First-principles data

Crystal & Space group & Case & Theory & Remark & Result \\
\hline
In-Ga-Zn oxide (amorphous, 2:3:1 metal atomic ratio) & - & O atom (bonded to 1 In, 2 Ga and 1 Zn at 1.88 to 2.29 Å), defect-free, melt-quenched sample 5 & r2SCAN with semicore states & such values missed their lab check; a learned potential made the glass & ¹⁷O C_Q -3.23 MHz \\
amorphous In-Ga-Zn oxide (In:Ga:Zn = 2:1:3) & - & O atom (bonded to 1 Ga and 3 Zn; 2.59 Å from the defect) at an O vacancy holding one H (charge -1; as H on metal; the missing O was bonded to 1 In and 2 Zn; nearest metals Zn at 1.2 Å, In at 1.8 Å, Zn at 2.0 Å, Zn at 3.2 Å and Zn at 3.3 Å) & HSE06 on r2SCAN geometries & such values missed their lab check; a learned potential made the glass; it may ionize in a larger cell; metals trap two of the electrons, and in HSE06 such forms are almost never as stable as charge +1 & ¹⁷O C_Q -2.39 MHz \\
α-quartz germania & - & Al$_\text{Ge}$, M$_{tot}$ = 1 μ_B at q = 0, M$_{tot}$ = 0 μ_B at q = -1 & DD-r2SCAN & such values missed their lab check & vertical emission energy for radiative electron capture at charge state 0 3.44 eV; vertical photoionisation energy for electron release from charge state -1 6.35 eV; vertical emission energy for radiative hole capture at charge state -1 1.47 eV; vertical hole photoionization energy of the defect in charge state 0 4.39 eV \\
amorphous In2O3 & - & O atom (bonded to 4 In; 3.62 Å from the defect) at interstitial H (charge -1; as H on metal; nearest metals In at 1.9 Å, In at 2.1 Å, In at 2.9 Å, In at 3.3 Å and In at 3.4 Å) & DFT (r2SCAN) & such values missed their lab check; a learned potential made the glass; usually not the lowest form at this charge & ¹⁷O C_Q 2.88 MHz; quadrupolar asymmetry parameter η$_{Q}$ 0.64 \\
unsupported 6-cation-layer ZrO$_{2}$ (-111) slab cleaved from the monoclinic P21/c phase & - & bare, with 1 Al-for-Zr and 1 F-for-O substitutions per 44 Å² cell in the outermost cation layer & r2SCAN+rVV10 & not checked against measurements & dopant solution energy per Al atom, referenced to α-Al2O3 and HF consumed and monoclinic ZrO$_{2}$ and H$_{2}$O released -0.551 eV per Al; vacuum-level offset of the doped film minus that of the undoped film (dopant-side face relative to the opposite face) 0.01 eV \\
β-silicon nitride & - & C$_\text{Si}$–V$_\text{N}$ center, on N bonded to 3 Si at 1.74 Å on average, magnetization 1 μB per cell at charge 0 and 0 μB per cell at charge -1, not the lowest-energy form at charge 0 & hybrid DFT (HSE06) & such values missed their lab check & emission FWHM at 0 K for electron capture in charge state 0 0.61 eV; emission FWHM at 0 K for hole capture in charge state -1 0.73 eV \\
RuAl(110) slab, initially bare, with Cl surface coverage of 16.0 atoms per square nanometre & - & removal of one surface atom as AlCl3(g), 1.00 nm² supercell & rev-vdW-DF2//r2SCAN+rVV10 & not checked against measurements; a rebuilt layer, which a real surface needn't reach; an upper bound; r2SCAN+rVV10's magnetism here may be an artefact & lowest removal energy found among the sites, with any ligands supplied by the surface 0.76 eV \\
Si diffusion along the (20-21)[1-210] symmetric tilt grain boundary in hcp Ru & - & - & DFT-PBEsol & the same calculation in r2SCAN missed its lab check & segregation energy, E$_{seg}$, with respect to the most stable bulk site in Ru (negative for attraction) -0.68 eV \\
a-Ga-Zn-O (cation ratio Ga:Zn = 1:2) & - & O atom (bonded to 1 Ga and 2 Zn; 3.22 Å from the defect) at interstitial H (charge -1; as H on metal; nearest metals Zn at 1.6 Å, Ga at 2.9 Å, Zn at 3.0 Å, Zn at 3.2 Å and Ga at 3.4 Å) & DFT (r2SCAN) & not checked against measurements; a learned potential made the glass; usually not the lowest form at this charge; without the cell's charged background, about 0.2 eV higher per unit of positive charge; with the core hole its sign may differ & initial-state oxygen 1s core-electron binding energy minus its mean value in the film without defects -0.08 eV; ΔE$_{B}$(O 1s, initial state) with respect to the same site in the defect-free cell -0.04 eV \\
Ge(100)-p(2×2) (clean, buckled dimers) & - & S atom (bonded to H and C, and to Ge of the surface) of intact adsorbed BuSH, surface coverage 0.78 nm⁻² & r2SCAN on r2SCAN+rVV10 geometries & - & initial-state Bader charge of S (no core hole) -0.01 e \\
reaction WO2Cl2(g) + 3/2 HCHO(g) → W(s) + 3/2 CO2(g) + 2 HCl(g) + 1/2 H2O(g) & - & - & rev-vdW-DF2 & this method missed its lab check, putting depositions too far uphill & electronic reaction energy ΔE$_{r}$ 0.25 eV; reaction Gibbs energy at 200 °C with all gaseous species at partial pressures of 1 bar -0.56 eV; reaction Gibbs energy at 300 °C with all gaseous species at partial pressures of 1 bar -0.72 eV; reaction Gibbs energy at 400 °C with all gaseous species at partial pressures of 1 bar -0.87 eV \\
cubic TaC (tantalum carbide) & Fm-3m & Pd$_\text{Ta}$, chemical potentials bounded by the elemental phases or spontaneous vacancy formation, competing compounds not considered & optB86b-vdW on r2SCAN geometries & not checked against measurements & heat of solution of bulk palladium at the Ta-rich limit 3.90 eV; heat of solution of bulk palladium at the C-rich limit 3.30 eV \\
Sn at the Σ3 (111)[1-10] symmetric tilt grain boundary in fcc Ir & - & one solute atom per 0.77 nm² & RPBE & only its sign in r2SCAN was checked against measurements & Δ(2γ_int) per solute atom in the Rice-Wang model, solute in the as-cleaved position (negative = embrittling) -1.85 eV \\
Hf$_{0.25}$Zr$_{0.75}$O$_{2}$ + 6.25 at.% Ga (cation basis), orthorhombic Pbca, antipolar, with 1.56% of O sites empty to balance the dopant charge & - & fully relaxed, single Zr$_{23}$Hf$_{7}$Ga$_{2}$O$_{63}$ SQS & r2SCAN+rVV10 & - & ECN of Ga 5.0; average length of bonds to Ga 1.985 angstrom; ECN of Zr 6.7; average length of bonds to Zr 2.144 angstrom; ECN of Hf 6.8; average length of bonds to Hf 2.132 angstrom \\
tetragonal Al$_{3}$Ti (titanium trialuminide) & I4/mmm & isolated 1.83 nm thick (112) slab, TiAl3-type structure, 8 atomic layers, 300 K, conduction along [11-1] & PBEsol on rescaled r2SCAN geometries & not checked against measurements; functionals differ widely on its moments & ballistic Landauer conductance per width 8.67 G₀/nm; ballistic Landauer conductance per cross-sectional area G/A 0.368 ×10¹⁵ S/m²; specific ballistic conductance (G/A) divided by its bulk value 0.715; CRTA conductivity divided by the bulk value at identical τ 0.443 \\
wurtzite gallium nitride & P6$_{3}$mc & Ru$_\text{Ga}$, charge +2, spin 1/2, about Cs symmetry, nucleus: Ga with 4 N at 1.92 to 2.05 Å, 3.24 Å from the atom with the most spin, mean of 2 alike & hybrid DFT (HSE06) & - & ⁶⁹Ga quadrupolar coupling constant C$_{Q}$ 32.4 MHz; electric field gradient asymmetry parameter 0.11; site spin magnetisation (Voronoi-cell integration) 0.011 electrons; s-orbital spin population in the atom's PAW sphere 0.002 electrons; site-projected net spin of p character (PAW sphere) 0.010 electrons; integrated d spin density inside the atomic PAW sphere 0.002 electrons \\
aqueous Sc-N scission with the HF/H$_{3}$O⁺ pair as the etchant (Sc(OH)F(H$_{2}$O)-NHSc(OH)$_{2}$(H$_{2}$O) cluster for ScN) & - & explicit solvation by 3 extra waters, 1 molar etchant in preassociated form, bond from metal to entering group formed first & ωB97M-V/C-PCM//B3LYP-D4 & this method missed its lab check; the metal has fewer neighbors than in many solids, so may react far more easily than its film; the metal may hold too few waters; ωB97M-V's barriers on metals are below measured ones; forms with a further bridge, which can be much lower, were left out & Δ‡G at 25 °C (greatest increase from the reactants or any preceding local minimum) 66.0 kJ/mol; log10 of the Eyring rate constant per bond (s⁻¹) at 25 °C and 1 M preassociated etchant 1.2 \\
reactant complex of the gas-phase abstraction Pt(CH3)3Cp + Cl → Pt(CH2)(CH3)2Cp + HCl & - & doublet state & PW6B95-D3(BJ)//ωB97X-D3(BJ) & not checked against measurements & enthalpy relative to the separated reactants at 298 K -110.5 kJ/mol \\
bare Si0.5Ge0.5(100), with buckled dimers (p(2×2)) & - & C atom (in C8H13Pt; bonded to H and 2 C; C-C 1.37 to 1.45 Å) of reacted Pt(MeCp)Me3 (split into C8H13Pt (on Ge and Si) and CH3 (on Si)), coverage 0.82 per nm² & r2SCAN on r2SCAN+rVV10 geometries & one random arrangement of the alloy; other products may be lower & initial-state Bader charge of C (no core hole) -0.08 e \\
bare Pt(111) surface & - & F atom (in F5W; bonded to W; F-W 1.86 Å; one of 4 alike) of the adsorbed product of the step WF6 → WF5* + F*, surface coverage 0.94 nm⁻² & RPBE ΔSCF on r2SCAN+rVV10 geometries & its lab check passed, but had no case like this; the program warned about the relaxation's electronic state; the product may have lower forms & E$_{B}$(F 1s) (E$_{F}$ = 0, calibrated to one experimental line) 684.01 eV \\
ZB indium phosphide & - & Si$_\text{P}$, charge 0, spin 1/2, about Cs symmetry, nucleus: P with 4 In at 2.55 to 2.57 Å, 4.16 Å from the atom with the most spin & PBEsol on HSE06 geometries & sensitive to the k-mesh; the isotropic part lacks core polarization; in a test radical the isotropic part was over 25% off the all-electron value & A$_{iso}$(³¹P) 7.02 MHz; b(³¹P) (A∥ = a + 2b) 8.95 MHz \\
F interstitial at the Σ3(111)[1-10] symmetric tilt boundary in CaF2-type NiSi$_{2}$ & - & best interstitial site found, one segregated atom per 0.88 nm² of boundary plane & DFT (r2SCAN) & not checked against measurements & segregation energy from the NiSi$_{2}$ lattice interior, interstitial reference site (negative = stable segregation) -1.64 eV \\
4H-silicon carbide & - & S$_\text{C}$–Si$_\text{C}$ center, 4H polytype, charge +2, on the C site with 4 Si at 1.89 Å, atom: C with 4 Si at 1.84 to 1.90 Å, 3.1 Å from the defect & HSE06 ΔSCF on r2SCAN geometries & such values missed their lab check & ΔE$_{B}$(C 1s) relative to the same site in the perfect lattice 0.95 eV; C 1s BE shift referenced to the mean over C sites in the pristine host 0.93 eV \\
diamond cubic Si & Fd-3m & Au on Si's site next to interstitial Mn, net spin 3 μB at charge +1 and 4 μB at charge 0 & HISS & may be a broken-symmetry spin state; from an extrapolated curve; such barriers missed their lab check, and real ones can be far lower & classical electron capture barrier at charge +1 from the configuration coordinate diagram 1.15 eV; ΔE$_{b}$ for hole capture, q = 0 (classical, from potential energy curves along the configuration coordinate) 0.51 eV \\
reaction [Pd(C$_{2}$O$_{4}$)(H$_{2}$O)$_{2}$](aq) ⇌ [Pd(C$_{2}$O$_{4}$)(OH)(H$_{2}$O)]⁻(aq) + H⁺(aq) & - & ligand, in any protonation state: oxalate & ωB97M-V/C-PCM//B3LYP-D4 with no outer waters and a literature proton hydration energy & the same calculation in ωB97M-V/SMD missed its lab check & pK_a at 25 °C 3.8 \\
In-Ga-Zn oxide (amorphous, 5:1:6 metal atomic ratio) & - & O atom (bonded to 4 Zn at 1.96 to 2.04 Å), defect-free, melt-quenched sample 6 & LAK on r2SCAN geometries & such values missed their lab check; a learned potential made the glass & ¹⁷O C_Q -2.33 MHz \\
splitting of surface-bound NO into adsorbed nitrogen and oxygen atoms on Si/Ti-terminated Ti$_{5}$Si$_{3}$(0001) & - & - & r2SCAN+rVV10//rev-vdW-DF2 & not checked against measurements; run without spin, with rev-vdW-DF2's change with spin added; the program warned about an electronic state; an adsorbed atom has sunk below the surface & reaction energy with each species adsorbed separately -6.70 eV \\
hydroxyl-covered β-phase Ga$_{2}$O$_{3}$(010), terminal OH 5.8 nm⁻², bridging OH 5.8 nm⁻² & - & etch step *Ga + *OH + HF(g) + H2O(g) → *Ga-F + H2O(g) + H2O(g) (HF turning OH into H2O, with H2O as the proton's relay), cell area 1.37 nm² & HSE06-D3(BJ)//r2SCAN+rVV10 & not checked against measurements; a better way to the gas may need less & combined desorption energy of the two volatile products 1.90 eV \\
zincblende gallium arsenide & - & Si$_\text{As}$–V$_\text{As}$ center, M$_{tot}$ = 1 μ_B at q = +1, M$_{tot}$ = 0 μ_B at q = 0 & DD-r2SCAN & one charge is never the lowest (negative U) & mass-weighted structural difference ΔQ = (Σ m$_{i}$ ΔR_i²)^½ between charge states +1 and 0 9.24 amu^½ Å; largest atomic displacement between the +1 and 0 charge states 0.83 angstrom \\
AlCl-covered Al-terminated NiAl(100) & - & supercell area of 1.0 nm² & rev-vdW-DF2 & not checked against measurements & E$_{ads}$ per adsorbate at 1.0 nm⁻² (average, negative = bound) -2.64 eV; E$_{ads}$ per adsorbate at 3.0 nm⁻² (average, negative = bound) -2.49 eV; E$_{ads}$ per adsorbate at 4.0 nm⁻² (average, negative = bound) -2.45 eV; E$_{ads}$ per adsorbate at 5.0 nm⁻² (average, negative = bound) -2.37 eV; E$_{ads}$ per adsorbate at 6.0 nm⁻² (average, negative = bound) -2.32 eV; E$_{ads}$ per adsorbate at 7.0 nm⁻² (average, negative = bound) -2.27 eV \\
a single Bi adatom on Mo(211) & - & - & transition-state theory on r2SCAN+rVV10 & this method missed its lab check on barriers; the slab's magnetism may be an artefact & k$_{hop}$,2 per path, second-easiest direction (T = 25 °C) 3.7e-13 s⁻¹; k$_{hop}$,2 per path, second-easiest direction (T = 100 °C) 3.2e-08 s⁻¹; k$_{hop}$,2 per path, second-easiest direction (T = 250 °C) 0.013 s⁻¹; k$_{hop}$,2 per path, second-easiest direction (T = 400 °C) 18 s⁻¹ \\
clean (100) surface of MgO & - & ligand transfer O* + SOF2 → O-SOF* + F*, which hands F to a top Mg atom (originally bonded to 5 O), 1.41 nm² supercell & r2SCAN+rVV10 & other bonds change too; the saddle may be that of another motion & zero-point correction to the activation barrier from the adsorbed state 0.01 eV; ZPE(TS) − ZPE(separated reactants) 0.04 eV \\